Simulation summary

With PET-OMat-S (machine-learned potential), we obtain for Pt₄Si₃Ge in Pm an E_f of -0.61 eV/atom.
With PBE, we obtain for Cd₂P₂O₇ in C2/m an E_f of -1.91 eV/atom.
Calculations on CdHgZnTe3 in Imm2 with PBEsol yield an E_f of -0.31 eV/atom.
Calculations on Ti3CN2 in Immm with PBE (remark: doubtful: it includes the strain energy of another functional's geometry) yield an E_f of -1.52 eV/atom.
Calculations on In₅Al₃P₇As in Cm with SevenNet-0 (machine-learned potential) yield an E_f of -0.36 eV/atom.
With PBEsol, we obtain for FePdSn2Pb2 in C2 an E_f of -0.05 eV/atom.
With PET-OMat-S (machine-learned potential), we obtain for In₄AlB₃Sb₄As₄ in Imm2 an E_f of 0.19 eV/atom.
With revPBE, we obtain for a 2D sheet of TiPt₂Te₂Se₄ (remark: doubtful: it includes the strain energy of another functional's geometry) an E_f of -0.53 eV/atom.
With MACE-MPA-0 (machine-learned potential), we obtain for ScGaO₃ in R3̄ an E_f of -2.80 eV/atom.
Calculations on InGaScAlO₆ in R3 with PBE (remark: doubtful: it includes the strain energy of another functional's geometry) yield an E_f of -2.39 eV/atom.
Calculations on a 2D sheet of rhombohedral Bi₂Se₃ in R3̄m (1 layer) with LDA yield an E_f of -0.27 eV/atom.
Calculations on a 2D sheet of SnGeSb₄Se₈ in Cm (1 layer) with PET-OMat-S+D3(BJ) (machine-learned potential) yield an E_f of -0.24 eV/atom.